Formula, Space group, System, Functional, Remark, Result
Al2InGa2N5, "R3m, No. 160", -2% (0001) biaxial strain, SevenNet-l3i5 (machine-learned potential), -, volume 9.6 Å³ per atom
Bi2Sn2Ni3, "Cm, No. 8", -, MACE-MPA-0 (machine-learned potential), without LO-TO splitting, top optical phonon 192 cm⁻¹